First-principles data

We ran r2SCAN on RhCrAlO₆ (space group P4₂nm, No. 102) and found that its number of 3p electrons per aluminum atom in filled states is 0.6, its centre of gravity of the occupied Al 3p states with respect to the Fermi energy is -4.98 eV, its number of 3d electrons per chromium atom in filled states is 3.9, its centre of gravity of the occupied Cr 3d states with respect to the Fermi energy is -3.31 eV, its number of 4d electrons per rhodium atom in filled states is 6.8 and its centre of gravity of the occupied Rh 4d states with respect to the Fermi energy is -3.51 eV.
We ran r2SCAN on Zr₂PdCuF₁₁ (space group C2/m, No. 12) and found that its principal component of the electric field gradient at the copper site is -0.45 ×10²¹ V/m², its asymmetry parameter η of the Cu EFG tensor is 0.10, its size of the Cu NMR quadrupolar coupling C_Q is 2.41 MHz, its highest nuclear quadrupole resonance frequency of copper is 1.21 MHz, its principal component of the electric field gradient at the zirconium site is 8.62 ×10²¹ V/m² and its asymmetry parameter η of the Zr EFG tensor is 0.06.
We ran r2SCAN on Ca2RhAs2 (space group C2/m) and found that its real part of the relative permittivity at 633 nm is 2.3 and its optical dielectric constant (imaginary part, 633 nm) is 9.9.
We ran r2SCAN on MnV₃Nb₂ (space group P6₃/mmc, No. 194) and found that its Nb-4d N(E_F) per eV per Nb atom is 0.34, its V-3d N(E_F) per eV per V atom is 0.51 and its Mn-3d N(E_F) per eV per Mn atom is 0.43.
When Ca2Sc4As3O2 (space group I4/mmm) is calculated with r2SCAN, the number of 3d electrons per scandium atom in filled states is 1.7, the centre of gravity of the occupied Sc 3d states with respect to the Fermi energy is -3.13 eV, the number of 4s electrons per arsenic atom in filled states is 1.6, the centre of gravity of the occupied As 4s states with respect to the Fermi energy is -11.69 eV, the number of 4p electrons per arsenic atom in filled states is 4.4 and the centre of gravity of the occupied As 4p states with respect to the Fermi energy is -3.59 eV.
We ran r2SCAN+rVV10 on C12H8N4O14Pr2 (space group C2/c) and found that its B/G is 2.02, its longitudinal wave speed c_L is 4.23 km s⁻¹, its transverse sound velocity is 2.31 km s⁻¹, its Debye velocity is 2.57 km s⁻¹, its Debye temperature is 338 K and its minimum lattice thermal conductivity is 0.96 W/(m K).
When RuAcO₄Br (space group C2/m, No. 12) is calculated with r2SCAN, the valence-band separation E_v1 − E_v2 within the VBM spin channel is 0.07 eV.
We ran r2SCAN on Ru₄Ti₃Ge (space group Pmmm, No. 47) and found that its average imaginary part of the interband relative permittivity (800–2500 nm) is 16.